HSE06 predicts that BaMgPd2 (space group R-3m) has a volume of 25 Å³/atom.
Stillinger-Weber (force field) predicts that Hg6S2Te3Se (space group P1) (remark: without LO-TO splitting) has a highest optical phonon frequency at Γ of 332 cm⁻¹.
r2SCAN gives Mg3Cd4S5Se2 (space group R3m) a harmonic average of the effective mass of holes over crystal directions of 0.580 m_0.
r2SCAN-L predicts that Ti4TaWAl6 (space group C2/m) has a ΔE_f of -0.4 eV atom⁻¹.
MS-B86bl gives Fe2AlSi (space group P4/mmm) (-2.4% biaxial strain in the (100) plane) a volume of 11 Å³/atom.
r2SCAN gives CdHg6S7 (space group R3m) a volume of 26 Å³/atom.
HISS predicts that CaAg4P2 (space group Cmmm) (at 10 GPa) (remark: without LO-TO splitting) has a highest optical phonon frequency at Γ of 512 cm⁻¹.
PET-MAD-S 1.6 (machine-learned potential) predicts that Au4CuSn3 (space group Pmm2) (remark: without LO-TO splitting) has a highest optical phonon frequency at Γ of 180 cm⁻¹.
HLE17 predicts that ZnAl2GeO6 (space group R3) has a theoretical E_gap of 4.4 eV.
GAM predicts that Fe2Co3Pt (space group P4mm) has a magnetic moment of 2.0 μB/atom.
SCAN0 predicts that SiSn (space group P-6m2) (at 1 GPa) (remark: doubtful: the cell may not be fully relaxed) has a volume of 26 Å³/atom.
r2SCAN+D3(BJ) predicts that H2AsPZrO6 (space group P3m1) (remark: doubtful: the cell and its end members may not have kept one structure) has a ΔH_mix relative to H2P2ZrO6 (P-3m1) and H2As2ZrO6 (P-3m1) of 1.886 meV per atom.
r2SCAN gives Zr2MoAg (space group P4/mmm) a unit cell dimension a of 3.399 Å, a lattice parameter c of 6.732 Å, a ρ of 8.249 g/cm^3 and a mean distance to the closest neighbouring atom of 2.897 Å.
PET-OMat-S (machine-learned potential) predicts that WRuNi2 (space group P4/mmm) has a second-order elastic constant C44 of 149.2 GPa, a ν_VRH of 0.309, a polycrystalline P-wave velocity of 5.477 km/s, a speed of sound (shear waves, polycrystal) of 2.878 km/s and a Debye temperature from elastic wave velocities of 409.9 K.
r2SCAN predicts that CsKBe2Br6 (space group Cm) (+0.75% biaxial strain parallel to (100)) has a volume of 33 Å³/atom.
vdW-DF2 predicts that MgBiSbF12 (space group P1) has a ΔH_mix relative to MgBi2F12 (P-1) and MgSb2F12 (P-1) of 0.636 meV per atom.
DD-RSH-CAM predicts that Cs4BeBi2 (space group R-3m) has a theoretical E_gap of 1.7 eV.
GAM predicts that BeHgZnTe3 (space group Imm2) (remark: without LO-TO splitting) has a highest optical phonon frequency at Γ of 415 cm⁻¹.
PBEsol+DMFT predicts that CaYRu2Si2 (space group P4mm) has a theoretical E_gap of 0.0 eV.
r2SCAN-L gives Nb2V3Al (space group R-3m) (+1.2% biaxial strain parallel to (11-20)) an electronic DOS in a window of about ±0.2 eV centered on the Fermi energy of 1.066 states/eV per atom.
r2SCAN gives LaY3Te4F4 (space group P2/m) (remark: doubtful) an effective mass of electrons of 0.42 m_0.
r2SCAN-L gives MoFeCoPb (space group F-43m) a magnetic moment of 0.8 μB/atom.
HSE06 predicts that BeAg2SnTe2Se2 (space group C2) has a ρ of 5.728 g/cm^3, a mean distance to the closest neighbouring atom of 2.457 Å, a unit cell dimension a of 8.761 Å, a unit-cell parameter b of 11.43 Å, a lattice parameter c of 6.092 Å and a lattice parameter β (conventional cell) of 134.0 °.
PBEsol+D3 predicts that CaClI (space group C2/m) (+3% strain along [001], no Poisson relaxation) has a wavenumber of the lowest-lying optical phonon at the Brillouin zone centre (negative if imaginary) of 35.93 cm⁻¹.
PBEsol predicts that Ta2Rh (space group I4/mcm) (in the Ta2Co lattice) has an electronic DOS in a window of about ±0.2 eV centered on the Fermi energy of 0.591 states/eV per atom, an intraband plasma frequency ω_p (isotropic average) of 3.601 eV, an in-plane Drude plasma frequency of 3.516 eV, a Drude plasma energy ħω_p along the c axis of 3.765 eV, a bulk resistivity × MFP, directional mean of 14.39 10⁻¹⁶ Ω m² and an in-plane ρ_0 × λ (⊥ c) of 14.87 10⁻¹⁶ Ω m².
PBEsol gives CoPt2Ni (space group P2/m) (+2.4% biaxial strain in the (001) plane) an electronic DOS in a window of about ±0.2 eV centered on the Fermi energy of 1.296 states/eV per atom, an average band velocity magnitude at E_F of 2.900 10⁵ m/s, a spin polarisation near the Fermi level of -69.82 %, a maximum site-projected spin moment of 1.956 μ_B, an energy difference ΔE with respect to the unstrained lattice of 21.37 meV per atom and an avg. in-plane stress (+ = tension) of 10.26 GPa.
PBEsol gives FeCo2Sb (space group I4/mmm) a wavenumber of the lowest-lying optical phonon at the Brillouin zone centre (negative if imaginary) of 138.3 cm⁻¹.
PBEsol predicts that FeBi2 (space group Pnnm) (remark: doubtful: it relaxed to a cell whose proportions differ from the given one's by over 8%) has an electronic DOS in a window of about ±0.2 eV centered on the Fermi energy of 0.815 states/eV per atom, a spin polarisation near the Fermi level of -55.02 %, a modulus of rigidity (Hill average) of 45.45 GPa, an E_Hill of 113.8 GPa, a maximum site-projected spin moment of 1.322 μ_B and a ν_VRH of 0.251.
PET-MAD-S 1.6 (machine-learned potential) predicts that In5GaP6 (space group C222) has a volume of 25 Å³/atom.
r2SCAN+D3(BJ) gives W2MoS6 (space group Cm) (+2.4% (001) biaxial strain, out-of-plane dimension fixed) an energy difference ΔE with respect to the unstrained lattice of 9.712 meV per atom and an avg. in-plane stress (+ = tension) of 3.384 GPa.
rVV10 gives HfZrTiS6 (space group P3m1) (under uniaxial strain of +0.75% in the [11-20] direction) (remark: without LO-TO splitting) a highest optical phonon frequency at Γ of 344 cm⁻¹.
LAK gives HfPd2Mg (space group P63/mmc) a theoretical E_gap of 0.0 eV.